DLPNO-CCSD(T)/CBS//B3LYP-D4 plus ωB97M-V/SMD solvation gives Si–O bond scission by HF(aq) at Si(OH)2-O in the Si(OH)2O(SiH2O) ring model of strained SiO2 (3 further explicit waters, etchant at 1 mol/L, associative path) (remark: this method missed its lab check) a Gibbs energy barrier at 25 °C (largest rise from the reactants or any minimum reached first) of 36.7 kJ/mol and a log10 of the Eyring rate per bond in s⁻¹ (25 °C, 1 mol/L of etchant) of 6.4.

ωB97M-V/SMD//B3LYP-D4 gives the aqueous-phase HOCl oxidation of the Si(SiH3)2(OH)-SiH3 cluster model of Si at its Si-Si bond (3 further explicit waters, etchant at 1 mol/L, one-step oxidation) (remark: this method missed its lab check) a Gibbs energy barrier at 25 °C (largest rise from the reactants or any minimum reached first) of 76.1 kJ/mol, a log10 of the Eyring rate per bond in s⁻¹ (25 °C, 1 mol/L of etchant) of -0.5 and a log10 of the second-order Eyring rate constant per bond in L mol⁻¹ s⁻¹ (25 °C, dilute limit) of -0.5.

ωB97M-V/SMD//B3LYP-D4 predicts that the H3PO4-promoted aqueous hydrolysis of the Si-Si bond of Si(OH)3-SiH3 (Si cluster model) (3 further explicit waters, etchant at 1 mol/L, associative path) (remark: this method missed its lab check) has a Gibbs energy barrier at 25 °C (largest rise from the reactants or any minimum reached first) of 100.8 kJ/mol, a log10 of the Eyring rate per bond in s⁻¹ (25 °C, 1 mol/L of etchant) of -4.9 and a log10 of the second-order Eyring rate constant per bond in L mol⁻¹ s⁻¹ (25 °C, dilute limit) of -4.9.

r2SCAN-D4/SMD//B3LYP-D4 gives the cleavage of the Si–N bond of the silicon nitride cluster model Si(NH2)F2-NHSiH3 by HF in aqueous solution (3 further explicit waters, etchant at 1 mol/L, associative path) (remark: this method missed its lab check; ωB97M-V's Si-N barriers are far below those from measured etch rates) a Gibbs energy barrier at 25 °C (largest rise from the reactants or any minimum reached first) of 31.0 kJ/mol and a log10 of the Eyring rate per bond in s⁻¹ (25 °C, 1 mol/L of etchant) of 7.4.

ωB97M-V/C-PCM//B3LYP-D4 predicts that breaking of the Ge–Si bond in the SiGe model compound Ge(SiH3)(OH)2-SiH3 by the HO2⁻ ion (its O–O bond remaining unbroken) under aqueous conditions (3 further explicit waters, etchant at 1 mol/L, associative path) (remark: this method missed its lab check; ωB97M-V's barriers for Ge and SiGe are far above those from measured etch rates) has a Gibbs energy barrier at 25 °C (largest rise from the reactants or any minimum reached first) of 84.1 kJ/mol and a log10 of the Eyring rate per bond in s⁻¹ (25 °C, 1 mol/L of etchant) of -1.9.

ωB97M-V/SMD//B3LYP-D4 gives the aqueous Ge(SiH3)3-SiH3 + F⁻ reaction (Ge–Si cleavage, SiGe cluster model) (3 further explicit waters, etchant at 1 mol/L, direct path with no adduct) (remark: this method missed its lab check; ωB97M-V's barriers for Ge and SiGe are far above those from measured etch rates) a Gibbs energy barrier at 25 °C (largest rise from the reactants or any minimum reached first) of 182.5 kJ/mol, a log10 of the Eyring rate per bond in s⁻¹ (25 °C, 1 mol/L of etchant) of -19.2 and a log10 of the second-order Eyring rate constant per bond in L mol⁻¹ s⁻¹ (25 °C, dilute limit) of -19.2.

PBE0-D3(BJ)/SMD//B3LYP-D4 gives the aqueous cleavage of the Si-O bond of Si(OSiH3)2(NH2)-OSiH3 (a cluster model of silicon oxynitride) by F⁻ (3 further explicit waters, etchant at 1 mol/L, associative path) (remark: this method missed its lab check) a Gibbs energy barrier at 25 °C (largest rise from the reactants or any minimum reached first) of 75.9 kJ/mol and a log10 of the Eyring rate per bond in s⁻¹ (25 °C, 1 mol/L of etchant) of -0.5.

PBE0-D3(BJ)/SMD//B3LYP-D4 gives the Si-C bond-breaking step in wet etching of low-k SiCOH (modeled by the Si(OSiH3)2(OH)-CH3 cluster) by HF in water (3 further explicit waters, etchant at 1 mol/L, an alternative to the lowest path found, associative path) (remark: this method missed its lab check) a Gibbs energy barrier at 25 °C (largest rise from the reactants or any minimum reached first) of 172.5 kJ/mol.

r2SCAN-D4/SMD//B3LYP-D4 gives Ge-H bond oxidation by aqueous HO2⁻ (SiGe cluster model Ge(SiH3)(OH)2-H) (3 further explicit waters, etchant at 1 mol/L, one-step oxidation) (remark: this method missed its lab check; ωB97M-V's barriers for Ge and SiGe are far above those from measured etch rates) a Gibbs energy barrier at 25 °C (largest rise from the reactants or any minimum reached first) of 51.9 kJ/mol and a log10 of the Eyring rate per bond in s⁻¹ (25 °C, 1 mol/L of etchant) of 3.7.

ωB97M-V/C-PCM//B3LYP-D4 predicts that the aqueous cleavage of the Ge-O bond of Ge(OH)3-OSiH3 (a cluster model of SiGe's oxide) by NH2OH (by its O) (3 further explicit waters, etchant at 1 mol/L, an alternative to the lowest path found, associative path) (remark: this method missed its lab check) has a Gibbs energy barrier at 25 °C (largest rise from the reactants or any minimum reached first) of 60.5 kJ/mol.

ωB97M-V/SMD//B3LYP-D4 predicts that the aqueous cleavage of the Si-N bond of Si(NH2)2F-NHSiH3 (a cluster model of silicon nitride) by water (helped by NH4⁺) (3 further explicit waters, etchant at 1 mol/L, associative path) (remark: this method missed its lab check; ωB97M-V's Si-N barriers are far below those from measured etch rates) has a Gibbs energy barrier at 25 °C (largest rise from the reactants or any minimum reached first) of 45.7 kJ/mol, a log10 of the Eyring rate per bond in s⁻¹ (25 °C, 1 mol/L of etchant) of 4.8 and a log10 of the second-order Eyring rate constant per bond in L mol⁻¹ s⁻¹ (25 °C, dilute limit) of 4.8.

ωB97M-V/C-PCM//B3LYP-D4 gives the aqueous cleavage of the Si-O bond of Si(OPO(OH)2)(OSiH3)2-OSiH3 (a cluster model of SiO2) by acid hydrolysis with H3O⁺ (3 further explicit waters, etchant at 1 mol/L, associative path) (remark: this method missed its lab check; probably too high, as the hydronium must stay beside the bond) a Gibbs energy barrier at 25 °C (largest rise from the reactants or any minimum reached first) of 68.3 kJ/mol and a log10 of the Eyring rate per bond in s⁻¹ (25 °C, 1 mol/L of etchant) of 0.8.

PBE0-D3(BJ)/SMD//B3LYP-D4 predicts that OH⁻-mediated Si–N bond breaking in the Si(NHSiH3)(NH2)2-NHSiH3 cluster model of silicon nitride in water (3 further explicit waters, etchant at 1 mol/L, an alternative to the lowest path found, associative path) (remark: this method missed its lab check; ωB97M-V's Si-N barriers are far below those from measured etch rates) has a Gibbs energy barrier at 25 °C (largest rise from the reactants or any minimum reached first) of 61.6 kJ/mol.

LC-ωPBE-D3(BJ)/SMD//B3LYP-D4 gives the aqueous cleavage of the Zn-O bond of Zn(OH)(H2O)2-OZn(OH)(H2O)2 (a cluster model of an oxide of In, Ga, Zn or Sn, such as IGZO or ITO) by HBr (3 further explicit waters, etchant at 1 mol/L, its parts already together, a path on which the metal first binds the new group) (remark: this method missed its lab check; the metal has fewer neighbors than in many solids, so may react far more easily than its film; the metal may hold too few waters; ωB97M-V's barriers on metals are below measured ones; forms with a further bridge, which can be much lower, were left out) a Gibbs energy barrier at 25 °C (largest rise from the reactants or any minimum reached first) of 40.3 kJ/mol and a log10 of the Eyring rate per bond in s⁻¹ (25 °C, 1 mol/L of preassociated etchant) of 5.7.

r2SCAN-D4/SMD//B3LYP-D4 gives the attack of aqueous NH3 on SiH(SiH3)2–H (molecular model of Si) with Si–H bond rupture (3 further explicit waters, etchant at 1 mol/L, an alternative to the lowest path found, direct path with no adduct) (remark: this method missed its lab check) a Gibbs energy barrier at 25 °C (largest rise from the reactants or any minimum reached first) of 145.9 kJ/mol.

ωB97M-V/C-PCM//B3LYP-D4 predicts that the cleavage of the Si–O bond by aqueous OH⁻ in the Si(OH)2F-OSi(OH)3 cluster model of SiO2 (2 further explicit waters, etchant at 1 mol/L, an alternative to the lowest path found, associative path) (remark: this method missed its lab check) has a Gibbs energy barrier at 25 °C (largest rise from the reactants or any minimum reached first) of 44.9 kJ/mol.

PBE0-D3(BJ)/SMD//B3LYP-D4 predicts that aqueous Si–H oxidation of SiH2F-H with HO2⁻ as the oxidizing agent (3 further explicit waters, etchant at 1 mol/L, multistep oxidation) (remark: this method missed its lab check) has a Gibbs energy barrier at 25 °C (largest rise from the reactants or any minimum reached first) of 54.8 kJ/mol and a log10 of the Eyring rate per bond in s⁻¹ (25 °C, 1 mol/L of etchant) of 3.2.

ωB97M-V/C-PCM//B3LYP-D4 gives the aqueous cleavage of the Si-N bond of Si(NH2)3-NH2 (a cluster model of silicon nitride) by NH2OH (by its O) (3 further explicit waters, etchant at 1 mol/L, associative path) (remark: this method missed its lab check; ωB97M-V's Si-N barriers are far below those from measured etch rates) a Gibbs energy barrier at 25 °C (largest rise from the reactants or any minimum reached first) of 76.5 kJ/mol and a log10 of the Eyring rate per bond in s⁻¹ (25 °C, 1 mol/L of etchant) of -0.6.

PBE0-D3(BJ)/SMD//B3LYP-D4 gives the hydrolysis of the Si–Cl bond in SiH2(SiH3)–Cl (a cluster model of halogen-etched silicon) in aqueous solution (3 further explicit waters, in pure water, associative path) (remark: this method missed its lab check; rough, as its top isn't a saddle) a Gibbs energy barrier at 25 °C (largest rise from the reactants or any minimum reached first) of 24.4 kJ/mol and a log10 of the Eyring rate per bond in s⁻¹ (25 °C, in pure water) of 8.5.

r2SCAN-D4/SMD//B3LYP-D4 gives HF2⁻-mediated Si–N bond breaking in the Si(NHSiH3)2F-NHSiH3 cluster model of silicon nitride in water (3 further explicit waters, etchant at 1 mol/L, associative path) (remark: this method missed its lab check; ωB97M-V's Si-N barriers are far below those from measured etch rates) a Gibbs energy barrier at 25 °C (largest rise from the reactants or any minimum reached first) of 31.8 kJ/mol and a log10 of the Eyring rate per bond in s⁻¹ (25 °C, 1 mol/L of etchant) of 7.2.

ωB97M-V/C-PCM//B3LYP-D4 predicts that the splitting of the Ge-Ge bond by aqueous F⁻ in the GeH2(OH)-GeH3 cluster representing germanium (3 further explicit waters, etchant at 1 mol/L, a second alternative to the lowest path found, associative path) (remark: this method missed its lab check; rough, as a constrained structure stands in for a saddle; ωB97M-V's barriers for Ge and SiGe are far above those from measured etch rates) has a Gibbs energy barrier at 25 °C (largest rise from the reactants or any minimum reached first) of 111.8 kJ/mol.

ωB97M-V/C-PCM//B3LYP-D4 predicts that the aqueous cleavage of the Si-O bond of Si(CH2Cl)(OH)2-OSiH3 (a cluster model of a low-k film or a silane's monolayer) by water (helped by H3PO4) (3 further explicit waters, etchant at 1 mol/L, an alternative to the lowest path found, associative path) (remark: this method missed its lab check) has a Gibbs energy barrier at 25 °C (largest rise from the reactants or any minimum reached first) of 105.6 kJ/mol.

DLPNO-CCSD(T)/CBS//B3LYP-D4 plus ωB97M-V/SMD solvation predicts that the reaction in which HO2⁻ in water oxidizes the silicon–silicon bond of the Si model cluster Si(SiH3)(OH)F-SiH3 (3 further explicit waters, etchant at 1 mol/L, multistep oxidation) (remark: this method missed its lab check) has a Gibbs energy barrier at 25 °C (largest rise from the reactants or any minimum reached first) of 51.2 kJ/mol and a log10 of the Eyring rate per bond in s⁻¹ (25 °C, 1 mol/L of etchant) of 3.8.

ωB97M-V/SMD//B3LYP-D4 predicts that Si–O scission by OH⁻(aq) at the Si(OH)2-O linkage of the ring cluster Si(OH)2O(SiH2O)2 representing strained SiO2 (3 further explicit waters, etchant at 1 mol/L, associative path) (remark: this method missed its lab check) has a Gibbs energy barrier at 25 °C (largest rise from the reactants or any minimum reached first) of 57.4 kJ/mol, a log10 of the Eyring rate per bond in s⁻¹ (25 °C, 1 mol/L of etchant) of 2.7 and a log10 of the second-order Eyring rate constant per bond in L mol⁻¹ s⁻¹ (25 °C, dilute limit) of 5.7.

r2SCAN-D4/SMD//B3LYP-D4 predicts that aqueous-phase Sn–N bond scission by F⁻ in the model cluster Sn(OH)3-NHSn(OH)3 for the oxidised surface of tin nitride (3 further explicit waters, etchant at 1 mol/L, a path on which the metal first binds the new group) (remark: this method missed its lab check; the metal has fewer neighbors than in many solids, so may react far more easily than its film; the metal may hold too few waters; ωB97M-V's barriers on metals are below measured ones; forms with a further bridge, which can be much lower, were left out) has a Gibbs energy barrier at 25 °C (largest rise from the reactants or any minimum reached first) of 75.9 kJ/mol and a log10 of the Eyring rate per bond in s⁻¹ (25 °C, 1 mol/L of etchant) of -0.5.

ωB97M-V/C-PCM//B3LYP-D4 predicts that the aqueous cleavage of the Si-N bond of Si(NHSiH3)(OH)2-NHSiH3 (a cluster model of silicon nitride) by F⁻ (3 further explicit waters, etchant at 1 mol/L, associative path) (remark: this method missed its lab check; ωB97M-V's Si-N barriers are far below those from measured etch rates) has a Gibbs energy barrier at 25 °C (largest rise from the reactants or any minimum reached first) of 67.5 kJ/mol and a log10 of the Eyring rate per bond in s⁻¹ (25 °C, 1 mol/L of etchant) of 1.0.

ωB97M-V/C-PCM//B3LYP-D4 gives the aqueous cleavage of the Ga-O bond of Ga(OH)2(H2O)-OSi(OH)3 (a cluster model of a silicate of Ga) by acid hydrolysis with H3O⁺ (3 further explicit waters, etchant at 1 mol/L, hydrolysis) (remark: this method missed its lab check; the metal has fewer neighbors than in many solids, so may react far more easily than its film; the metal may hold too few waters; ωB97M-V's barriers on metals are below measured ones; forms with a further bridge, which can be much lower, were left out) a Gibbs energy barrier at 25 °C (largest rise from the reactants or any minimum reached first) of 21.7 kJ/mol and a log10 of the Eyring rate per bond in s⁻¹ (25 °C, 1 mol/L of etchant) of 9.0.

ωB97M-V/SMD//B3LYP-D4 gives Ti–O bond cleavage in the titanium silicate cluster model Ti(OH)3–OSi(OH)3 by HF with H3O⁺ in aqueous solution (3 further explicit waters, etchant at 1 mol/L, its parts already together, a path on which the metal first binds the new group) (remark: this method missed its lab check; the metal has fewer neighbors than in many solids, so may react far more easily than its film; the metal may hold too few waters; ωB97M-V's barriers on metals are below measured ones; forms with a further bridge, which can be much lower, were left out) a Gibbs energy barrier at 25 °C (largest rise from the reactants or any minimum reached first) of 32.5 kJ/mol and a log10 of the Eyring rate per bond in s⁻¹ (25 °C, 1 mol/L of preassociated etchant) of 7.1.

r2SCAN-D4/SMD//B3LYP-D4 gives the aqueous oxidation of the Ge-Ge bond of GeH2(GeH3)-GeH3 (a cluster model of germanium) by H2O2 with HCl (3 further explicit waters, etchant at 1 mol/L, its parts already together, one-step oxidation) (remark: this method missed its lab check; ωB97M-V's barriers for Ge and SiGe are far above those from measured etch rates) a Gibbs energy barrier at 25 °C (largest rise from the reactants or any minimum reached first) of 102.6 kJ/mol and a log10 of the Eyring rate per bond in s⁻¹ (25 °C, 1 mol/L of preassociated etchant) of -5.2.

PBE0-D3(BJ)/SMD//B3LYP-D4 predicts that the cleavage of the Ga–As bond by aqueous OH⁻ in the Ga(OH)2(H2O)-AsH2 cluster model of GaAs (2 further explicit waters, etchant at 1 mol/L, hydrolysis) (remark: this method missed its lab check; the metal has fewer neighbors than in many solids, so may react far more easily than its film; the metal may hold too few waters; ωB97M-V's barriers on metals are below measured ones) has a Gibbs energy barrier at 25 °C (largest rise from the reactants or any minimum reached first) of 90.9 kJ/mol and a log10 of the Eyring rate per bond in s⁻¹ (25 °C, 1 mol/L of etchant) of -3.1.

ωB97M-V/C-PCM//B3LYP-D4 gives the splitting of the Si–O linkage of SiF3-OSi(NH2)3 (a molecular model of silicon oxynitride) by the HF2⁻ anion in aqueous media (3 further explicit waters, etchant at 1 mol/L, a second alternative to the lowest path found, associative path) (remark: this method missed its lab check; rough, as a constrained structure stands in for a saddle) a Gibbs energy barrier at 25 °C (largest rise from the reactants or any minimum reached first) of 65.5 kJ/mol.

ωB97M-V/SMD//B3LYP-D4 predicts that wet-chemical oxidation of the Ge-H bond in GeH(GeH3)2-H (cluster model for Ge) with an aqueous H2O2 solution (6 further explicit waters, etchant at 1 mol/L, one-step oxidation) (remark: this method missed its lab check; B3LYP-D4 and ωB97M-V disagree, so the saddle may be misplaced; probably too high, as this functional overestimates saddles with a long O-O bond; ωB97M-V's barriers for Ge and SiGe are far above those from measured etch rates) has a Gibbs energy barrier at 25 °C (largest rise from the reactants or any minimum reached first) of 159.7 kJ/mol, a log10 of the Eyring rate per bond in s⁻¹ (25 °C, 1 mol/L of etchant) of -15.2 and a log10 of the second-order Eyring rate constant per bond in L mol⁻¹ s⁻¹ (25 °C, dilute limit) of -15.2.